Simulation summary

formula, system, theory, remark, ¹⁷O C_Q [MHz]
amorphous InGaZnO4 of low density (4.75 g/cm³), "O atom (bonded to 2 In and 1 Ga at 1.91 to 2.12 Å), defect-free, quenched sample 4", HSE06 on r²SCAN geometries, such values missed their lab check; a learned potential made the glass, 6.23